Simulation summary

formula	space group	case	theory	result
RuCuAl2	R3m	on the lattice of AgCuAl2	DFT (r2SCAN)	resistivity times mean free path, ρλ (along c) 8.871 10⁻¹⁶ Ω m²
TiNbC	R3̄m	-	DFT (PBEsol)	resistivity times mean free path, ρλ (along c) 19.00 10⁻¹⁶ Ω m²
CaZn₂AlSi	I4̄m2	-	DFT (r2SCAN)	resistivity times mean free path, ρλ (along c) 128.0 10⁻¹⁶ Ω m²
WTiC	P3̄m1	at the lattice parameters of WMoC	DFT (r2SCAN)	resistivity times mean free path, ρλ (along c) 23.27 10⁻¹⁶ Ω m²
TiHfAu	P-3m1	on the lattice of TiNbAu	DFT (PBEsol)	resistivity times mean free path, ρλ (along c) 10.00 10⁻¹⁶ Ω m²
AuNiP	P4/nmm	-	DFT (PBEsol)	resistivity times mean free path, ρλ (along c) 9.581 10⁻¹⁶ Ω m²
MoIrZn	P4mm	-	DFT (r2SCAN)	resistivity times mean free path, ρλ (along c) 33.30 10⁻¹⁶ Ω m²
V₃ZnCu	I4mm	-	DFT (r2SCAN)	resistivity times mean free path, ρλ (along c) 21.45 10⁻¹⁶ Ω m²
NbO-type WN	-	(001) in-plane biaxial strain of +2%	DFT (r2SCAN)	resistivity times mean free path, ρλ (along c) 12.14 10⁻¹⁶ Ω m²; energy relative to the unstrained cell 24.76 meV/atom; mean in-plane stress, positive in tension 16.48 GPa
Ta3C2	R-3m	-	DFT (r2SCAN)	resistivity times mean free path, ρλ (along c) 9.073 10⁻¹⁶ Ω m²
Ti₂SiSb₃	P4̄m2	-	DFT (r2SCAN)	resistivity times mean free path, ρλ (along c) 101.4 10⁻¹⁶ Ω m²
V	Im-3m	+0.75% uniaxial strain along [111]	TASK	resistivity times mean free path, ρλ (along c) 3.474 10⁻¹⁶ Ω m²
MgScZr₂C	P4/mmm	-	DFT (r2SCAN)	resistivity times mean free path, ρλ (along c) 23.35 10⁻¹⁶ Ω m²
Sc₂AuGa₃	P3m1	-	DFT (r2SCAN)	resistivity times mean free path, ρλ (along c) 85.25 10⁻¹⁶ Ω m²
LaPtAl3	I4mm	on the lattice of SrPtAl3	DFT (PBEsol)	resistivity times mean free path, ρλ (along c) 17.26 10⁻¹⁶ Ω m²
Ca2IrB	R3m	-	DFT (LDA)	resistivity times mean free path, ρλ (along c) 33.80 10⁻¹⁶ Ω m²